MgAl$_{2}$Se$_{4}$ spinel by SevenNet-l3i5 (machine-learned potential) → bulk modulus 65 GPa
HfSnS$_{2}$Se$_{2}$ in Pm, monoclinic by rev-vdW-DF2 → bulk modulus 32 GPa
PbCdSnTe$_{3}$ in P3m1, trigonal by PET-MAD-S 1.6 (machine-learned potential) → bulk modulus 42 GPa
zinc-blende ZnS by GGA-PBE → bulk modulus 68 GPa; vs experiment: bulk modulus = 76.9 GPa (sphalerite)
Co$_{5}$Ge$_{2}$Si$_{3}$ in C2/m, monoclinic by PET-OMat-S (machine-learned potential) → bulk modulus 158 GPa
Au$_{2}$TlGa$_{3}$ in Fmm2, orthorhombic by PET-OMAD-S (machine-learned potential) → bulk modulus 71 GPa
WCu$_{5}$ in P6$_{3}$22, hexagonal by GGA-PBEsol → bulk modulus 192 GPa
Ta$_{2}$NbMoC$_{3}$ in Pm, monoclinic by PET-OMat-S (machine-learned potential) → bulk modulus 265 GPa
MgLaTl in P-62m, hexagonal by PET-OMat-S (machine-learned potential) → bulk modulus 45 GPa
SrLa in P-6m2, hexagonal by SevenNet-0 (machine-learned potential) → bulk modulus 18 GPa
B3 AlP by GFN1-xTB (tight binding) → bulk modulus 68 GPa; vs experiment: bulk modulus = 95 GPa
Ba$_{2}$Sr$_{3}$Ta$_{2}$Nb$_{2}$O$_{15}$ in P3m1, trigonal by GGA-PBEsol → bulk modulus 130 GPa
CoPt$_{3}$Ni$_{2}$ in P4/mmm, tetragonal by GGA-PBEsol → bulk modulus 252 GPa
AgCu6 in C2/m by PET-OMAD-S (machine-learned potential) → bulk modulus 147 GPa
Mo$_{3}$SSe$_{4}$Te in Cm, monoclinic by PET-OMat-S+D3(BJ) (machine-learned potential) → bulk modulus 53 GPa
RuIrNiCu in Pmm2 by GGA-PBE → bulk modulus 238 GPa
Hg$_{2}$SSe in P3m1, trigonal by GGA-PBEsol → bulk modulus 55 GPa
BaSrHfTiO$_{6}$ in Pmmm, orthorhombic by SevenNet-0 (machine-learned potential) → bulk modulus 165 GPa
Sn4S5Se3 in Pm by MACE-MPA-0+D3(BJ) (machine-learned potential) → bulk modulus 35 GPa
InAlPAs in P3m1, trigonal by PET-OMat-S (machine-learned potential) → bulk modulus 62 GPa
In3Al3P3SbAs2 in P31m by GGA-PBE → bulk modulus 58 GPa
Ti4N4SO in Cm by SevenNet-0 (machine-learned potential) → bulk modulus 42 GPa
In$_{2}$Al$_{3}$As$_{4}$Sb in R3m, rhombohedral by GGA-PBEsol → bulk modulus 61 GPa
cubic inverse perovskite Ca$_{3}$SiO by GGA-PBE → bulk modulus 60 GPa